Computed values

Within transition-state theory on optB88-vdW//r2SCAN+rVV10 (no better than guessing on published processes), the initial uptake of tetrakis(dimethylamido)hafnium after the inhibitor N,N-dimethylaniline (100 Pa; a full layer wherever it stays) on clean ruthenium (0001) versus OH-terminated amorphous HfO2 (6.7 OH/nm²) (precursor at 10 Pa) (remark: r2SCAN+rVV10 missed its lab check on sticking probabilities; first steps on ideal surfaces, not a film's selectivity; one patch of a glass that a learned potential made; this approach missed its lab check on selectivity; uptake on Ru(0001) may be too high) is found to have a log10 of the uptake rate on Ru(0001) over that on HfO2 (150 °C) of -16.4, a log10 of the uptake rate on Ru(0001) over that on HfO2 (250 °C) of -15.3 and a log10 of the uptake rate on Ru(0001) over that on HfO2 (350 °C) of -14.5.